GGA-PBEsol predicts that the band of the Ta-O stretch of OH bonded to Ta (the lower in wavenumber of 2 such; one mode per cell) at the reacting site before the step Ta-O-H* + HfCl4 → Ta-O-HfCl3* + HCl (earlier: TaCl5 binds at O-H and loses Cl as HCl, then H2O replaces the grafted group's Cl with OH, releasing HCl (four times)) on α-cristobalite SiO2(101) with a single-silanol density of 4.9 nm⁻² (computational cell 1.6 nm² in area) (remark: such values missed their lab check in r2SCAN+rVV10) has an ω_harm of 577 1/cm.